Q: What does r2SCAN+rVV10 give for amorphous Zn$_{0.55}$Al$_{0.26}$In$_{0.13}$Si$_{0.06}$O$_{x}$ (remark: a learned potential made the glass)?
A: The Cahill–Pohl κ$_{min}$ at 300 K is 1.0 W/m·K, the Cahill–Pohl κ$_{min}$ in the high-temperature limit is 1.2 W/m·K, the longitudinal acoustic velocity is 5.47 km/s and the transverse acoustic velocity is 2.80 km/s.